Calculated properties

r2SCAN+rVV10 predicts that the neutral Vac_Ti defect in TiFePd4 [#65] (36 atoms per supercell, pure elements as reference) (remark: doubtful: it includes the strain energy of another functional's geometry) has a defect formation enthalpy ΔHf of 3.3 eV. DFT-PBEsol predicts that the (100) surface of YAgSe2 [P-421m] (9.9 Å film) has a conduction band minimum below the vacuum level of 4.6 eV. r2SCAN+D3(BJ) gives a freestanding sheet of NbMo2Se4Te2 [#8] (1-layer) a ΔEf of -0.5 eV atom⁻¹. SevenNet-0+D3(BJ) (machine-learned potential) predicts that ZrTeSe4 [#10] (remark: without LO-TO splitting) has a highest-frequency Γ mode without LO–TO splitting of 221 cm-1. DFT (LDA) predicts that the As_N defect (site 5 of 6) in BaN6 [#11] (substitution level 1/48) (remark: doubtful: it includes the strain energy of another functional's geometry) has a substitution energy E_sub of 3.8 eV. DFT-PBEsol predicts that the (101) surface plane of Ta5RhPt4 [#123] (8.3 Å thick film) has a surface energy of 3.0 J m⁻². DFT (r2SCAN) predicts that the Cu_Al defect in D0c Pt3Al (substitution level 1/8) has a substitution energy E_sub of 2.8 eV. hybrid DFT (HSE06) predicts that Pd2Au3CuSn6 [#164] has a density of states within about 0.4 eV of the Fermi energy of 0.310 states/eV per atom. DFT (r2SCAN) gives the S_P defect in Ba2MgP2 [#72] (substitution level 1/12) a cell length a of 7.046 Å, a unit cell dimension b of 13.10 Å, a lattice parameter c of 6.467 Å, an average distance from the dopant site to its 2 nearest neighbors of 2.619 Å and a relative change in volume per atom of -0.785 %. r2SCAN+D3(BJ) predicts that Pd3Se4 [#12] has a density of states within about 0.4 eV of the Fermi energy of 0.394 states/eV per atom. DFT-PBEsol predicts that Re substituting for Mn in MnAgAl2 [P4/mmm] (1 in 8) (remark: doubtful: it relaxed to a cell whose proportions differ from the given one's by over 8%) has a density of states within about 0.4 eV of the Fermi energy of 0.523 states/eV per atom, a spin polarization near EF of -42.84 %, a net spin magnetisation per cell of 11.3 μ_B and a maximum spin magnetic moment on a single atom of 1.900 μ_B. DFT-PBEsol gives Zr6TiV3Ag2 [I4mm] (remark: doubtful) a ΔEf of 0.1 eV atom⁻¹. SevenNet-l3i5 (machine-learned potential) gives ThIr2Ge2 [#129] a ΔEf of -0.8 eV atom⁻¹. DFT (r2SCAN) gives ordered Hf0.25Zr0.25Ti0.5S2 [#12] (remark: doubtful) an effective mass of electrons of 0.61 m_0. DFT-PBEsol predicts that ordered In0.25Ga0.5Al0.25As [#25] has a calculated largest gap near EF of 0.348 eV and a calculated energy gap between occupied and unoccupied states of 0.348 eV. r2SCAN-L predicts that the (0001) surface plane of CoNi2 [#164] (18.0 Å thick film) has a density of states within about 0.2 eV of the Fermi energy of 1.115 states/eV per atom, a spin polarization near EF of -73.36 % and a maximum spin magnetic moment on a single atom of 1.783 μ_B. hybrid DFT (HSE06) predicts that the neutral Vac_Au defect in Rb3K2AuBi2 [#166] (32-atom supercell) has an average displacement of first-nearest-neighbor atoms away from the defect site of -0.194 Å and a largest displacement of a host atom of 0.194 Å. DFT (r2SCAN) gives the Sb_Mg defect (next to 3 Se and 1 Te) in Mg2Cd4Se3Te3 [#8] (substitution level 1/6) a substitution energy E_sub of 3.7 eV. DFT (r2SCAN) gives Mo2Co3NiSi6 [#6] a density of states within about 0.4 eV of the Fermi energy of 0.440 states/eV per atom and an alloy formation enthalpy from the R3m parent compounds MoNi2Si3 and MoCo2Si3 of 10.88 meV per atom. hybrid DFT (HSE06) gives the (101) surface of Ca3W2N6 [I4/mmm] (7.6 Å film) an E_vac − E_VBM of 4.8 eV. DFT (r2SCAN) gives LaZnSi [#194] a density of states within about 0.4 eV of the Fermi energy of 0.561 states/eV per atom. DFT-PBEsol predicts that CaIr2B2 [#70] has a density of states within about 0.2 eV of the Fermi energy of 0.165 states/eV per atom. optPBE-vdW predicts that the (010) surface plane of La3NPBi [#11] (4.3 Å thick film) has an E_vac − E_VBM of 3.3 eV. hybrid DFT (HSE06) gives the (110) surface of Ti8C2N3 [C2/m] (10.2 Å film) a calculated band-gap energy of 0.0 eV. hybrid DFT (HSE06) predicts that a slab model of the (10-10) surface of BaCu2Al (~7 Å thick, indexed on the ordered crystal's axes, outermost Cu replaced by Au) (remark: doubtful) has a density of states within about 0.2 eV of the Fermi energy of 0.426 states/eV per atom. DFT (r2SCAN) predicts that the Fe_Mn defect in TaNbMoMn [#99] (substitution level 1/8) has a density of states within about 0.4 eV of the Fermi energy of 0.620 states/eV per atom. rVV10 gives a freestanding sheet of HfTaS2Se2 [#12] (layer count 2) a cleavage energy of 0.5 J m⁻². MACE-MPA-0 (machine-learned potential) predicts that a neutral Ga-on-Y antisite in YRuGa [P-6m2] (36-atom cell, from the pure elements) has a defect formation enthalpy ΔHf of 1.1 eV. rVV10 gives Cl substituting for S (site 3 of 5) in Hf3S5Te [P3m1] (1 in 20) a substitution energy E_sub of 0.1 eV. vdW-DF3-opt2 gives the As_Si defect in Ta4SiSe8 [#216] (substitution level 1/4) a density of states within about 0.4 eV of the Fermi energy of 0.543 states/eV per atom. WC predicts that the (100) surface plane of RbO2F2 [#12] (10.0 Å thick film) has a calculated band-gap energy of 0.0 eV. PBEsol0 predicts that the P_As defect in Sr2As [#139] (substitution level 1/10) (remark: doubtful) has a calculated largest gap near EF of 0.565 eV and a calculated energy gap between occupied and unoccupied states of 0.565 eV.